DFT results

AbA–CaC–BcB–CaC–AbA–BcB-stacked 6-layer MoS2, sites lettered from the bottom, anions in capitals / rev-vdW-DF2 with spin-orbit coupling (remark: not checked against measurements) / share of the valence band maximum on layer 6 from the bottom 16 % / conduction band minimum relative to the vacuum above (at 0.56 of the way from Γ to K) -4.749 eV / share of the conduction band minimum on layer 1 from the bottom 5 % / share of the conduction band minimum on layer 2 from the bottom 21 % / share of the conduction band minimum on layer 3 from the bottom 42 % / share of the conduction band minimum on layer 4 from the bottom 24 %